Calculated properties

crystal  symmetry  system  functional  result
Mn2RuPtP2  Pmn2_1, #31  (100)-oriented surface, 5.4 Å thick film  PBEsol  mean nearest-neighbor separation 2.330 Å; slab thickness d between the centres of the outermost atoms 4.218 Å; minimum atomic pair distance r_min 2.243 Å
ordered Sn0.5Si0.25Ge0.25S2  -  sheet  PBE  mean nearest-neighbor separation 2.414 Å; out-of-plane distance between the outermost atoms 2.910 Å; a 7.070 Å; unit-cell parameter b 12.30 Å; average distance d_avg from S to the 3 nearest atoms 2.491 Å
TiSnS4  P2/m, #10  sheet, 1 layer thick  PBE+D3(BJ)  mean nearest-neighbor separation 2.473 Å; out-of-plane distance between the outermost atoms 2.923 Å; a 3.516 Å; unit-cell parameter b 6.221 Å
TaVN2  P-6m2, #187  (11-20)-oriented surface, 7.1 Å thick film  PBEsol  mean nearest-neighbor separation 2.022 Å; slab thickness d between the centres of the outermost atoms 5.653 Å; minimum atomic pair distance r_min 1.906 Å
Bi3SbTe6  Pm, #6  sheet, 1 layer thick  PBE+D3(BJ)  mean nearest-neighbor separation 3.055 Å; out-of-plane distance between the outermost atoms 7.556 Å; a 4.319 Å; unit-cell parameter b 7.494 Å
yttrium tantalate (YTaO4)  P2_1/c, #14  (010)-oriented surface, 4.9 Å thick film  PBEsol  mean nearest-neighbor separation 1.929 Å; slab thickness d between the centres of the outermost atoms 4.745 Å; minimum atomic pair distance r_min 1.829 Å
ordered In0.5Ga0.5Se0.5Te0.5  R3m, #160  sheet, number of layers: 3  PBE+D3(BJ)  mean nearest-neighbor separation 2.647 Å; out-of-plane distance between the outermost atoms 21.72 Å; average interlayer spacing 8.264 Å
tantalum digermanide (TaGe2)  P6_222, #180  (0001)-oriented surface, 11.2 Å thick film  PBEsol  mean nearest-neighbor separation 2.605 Å; slab thickness d between the centres of the outermost atoms 9.372 Å; minimum atomic pair distance r_min 2.552 Å
Ni  Fm-3m  (111) surface, 5.9 Å film  LDA  mean nearest-neighbor separation 2.399 Å; slab thickness d between the centres of the outermost atoms 3.901 Å; minimum atomic pair distance r_min 2.399 Å
CdHg2SeTe2  P3m1  (11-20) surface, 4.6 Å film  r2SCAN  mean nearest-neighbor separation 2.679 Å; slab thickness d between the centres of the outermost atoms 2.977 Å; minimum atomic pair distance r_min 2.581 Å
SnHfS3  Pnma, #62  (010)-oriented surface, 7.4 Å thick film  PBEsol  mean nearest-neighbor separation 2.421 Å; slab thickness d between the centres of the outermost atoms 7.128 Å; minimum atomic pair distance r_min 2.362 Å
Zr2SnPtS8  C2/m, #12  sheet, 1 layer thick  PBE+D3(BJ)  mean nearest-neighbor separation 2.473 Å; out-of-plane distance between the outermost atoms 3.014 Å; a 7.226 Å; unit-cell parameter b 12.38 Å